First-principles data

r2SCAN gives YTaSi (space group P4/nmm) a minimum Ta–Si interatomic distance of 2.71 angstrom and a minimum Y–Si interatomic distance of 2.97 angstrom.

r2SCAN gives Ca₅MnP₄ (space group Cm) a minimum Mn–P interatomic distance of 2.50 angstrom and a minimum Ca–P interatomic distance of 2.77 angstrom.

r2SCAN predicts that Sc₄MgPd₂Ag (space group R3̄m) has a minimum Sc–Pd interatomic distance of 2.84 angstrom, a minimum Sc–Ag interatomic distance of 2.85 angstrom and a minimum Sc–Mg interatomic distance of 2.96 angstrom.

r2SCAN gives Eu₂PdH₄ (space group Pnma) a minimum Pd–H interatomic distance of 1.75 angstrom and a minimum Eu–H interatomic distance of 2.46 angstrom.

r2SCAN predicts that Ba₈Ag₂Ge (space group Cm) has a minimum Ba–Ge interatomic distance of 3.34 angstrom and a minimum Ba–Ag interatomic distance of 3.35 angstrom.

r2SCAN gives Fe2CoZnC (space group C2/m) a minimum Co–C interatomic distance of 1.89 angstrom, a minimum Fe–C interatomic distance of 1.91 angstrom and a minimum Co–Zn interatomic distance of 2.64 angstrom.

r2SCAN gives IrSi2 (space group Cmce) a Si–Si nearest-neighbor distance of 2.34 angstrom and a minimum Ir–Si interatomic distance of 2.45 angstrom.

r2SCAN predicts that LiAlCr₄S₈ (space group F4̄3m) has a minimum Al–S interatomic distance of 2.29 angstrom, a minimum Cr–S interatomic distance of 2.36 angstrom and a minimum Li–S interatomic distance of 2.36 angstrom.

r2SCAN predicts that ScInSn (space group Cmcm) has an In–In nearest-neighbor distance of 3.00 angstrom and a minimum Sc–Sn interatomic distance of 3.01 angstrom.

r2SCAN gives Ta₂RuPt (space group C2/m) a minimum Ta–Ru interatomic distance of 2.71 angstrom and a minimum Ta–Pt interatomic distance of 2.72 angstrom.

r2SCAN gives ZrRhPd (space group Cmmm) a minimum Zr–Pd interatomic distance of 2.75 angstrom, a Pd–Pd nearest-neighbor distance of 2.76 angstrom and a minimum Zr–Rh interatomic distance of 2.76 angstrom.

r2SCAN gives Cu₃Ga₂Cr₁₂Se₂₄ (space group I4̄m2) a minimum Cu–Se interatomic distance of 2.38 angstrom, a minimum Ga–Se interatomic distance of 2.41 angstrom and a minimum Cr–Se interatomic distance of 2.47 angstrom.

r2SCAN gives La₂MgGa₄Al₃ (space group P4̄m2) a minimum Ga–Al interatomic distance of 2.49 angstrom, a minimum Mg–Ga interatomic distance of 2.68 angstrom and a minimum La–Al interatomic distance of 3.36 angstrom.

r2SCAN predicts that Ni₅Cu₂Zn (space group I4/mmm) has a Ni–Ni nearest-neighbor distance of 2.48 angstrom, a minimum Ni–Zn interatomic distance of 2.48 angstrom and a minimum Ni–Cu interatomic distance of 2.49 angstrom.

r2SCAN gives Cs2Ga2Sb2O7 (space group P-3m1) a minimum Ga–O interatomic distance of 1.78 angstrom, a minimum Sb–O interatomic distance of 1.96 angstrom and a minimum Cs–O interatomic distance of 3.15 angstrom.

r2SCAN predicts that CrPt₄CuGa₂ (space group P4/mmm) has a minimum Pt–Cu interatomic distance of 2.67 angstrom, a minimum Pt–Ga interatomic distance of 2.67 angstrom and a minimum Cr–Pt interatomic distance of 2.70 angstrom.

r2SCAN predicts that Cs₂Zn₃SiP₄ (space group C222) has a minimum Si–P interatomic distance of 2.31 angstrom, a minimum Zn–P interatomic distance of 2.43 angstrom and a minimum Cs–P interatomic distance of 3.61 angstrom.

r²SCAN+rVV10 gives Rb₂HfTeS₂ (space group Cmcm) a minimum Hf–S interatomic distance of 2.50 angstrom, a minimum Hf–Te interatomic distance of 2.70 angstrom and a minimum Rb–S interatomic distance of 3.36 angstrom.

r2SCAN predicts that Sc2MgRh3 (space group P4/mmm) has a minimum Sc–Rh interatomic distance of 2.72 angstrom and a minimum Mg–Rh interatomic distance of 2.74 angstrom.

r²SCAN+U predicts that mullite-type YbMn₂O₅ has a minimum Mn–O interatomic distance of 1.86 angstrom and a minimum Yb–O interatomic distance of 2.30 angstrom.

r2SCAN predicts that Sc6PdSi2 (space group P-62m) has a minimum Sc–Pd interatomic distance of 2.73 angstrom and a minimum Sc–Si interatomic distance of 2.79 angstrom.

r2SCAN gives LiMnP (space group P4/nmm) a minimum Mn–P interatomic distance of 2.42 angstrom and a minimum Li–P interatomic distance of 2.56 angstrom.

r²SCAN+rVV10 gives Rb3MnNp2Te6 (space group C2/m) a minimum Mn–Te interatomic distance of 2.99 angstrom, a minimum Np–Te interatomic distance of 3.12 angstrom and a minimum Rb–Te interatomic distance of 3.60 angstrom.

r2SCAN gives CeCu₅Au (space group Pnma) a Cu–Cu nearest-neighbor distance of 2.45 angstrom, a minimum Cu–Au interatomic distance of 2.63 angstrom and a minimum Ce–Cu interatomic distance of 2.92 angstrom.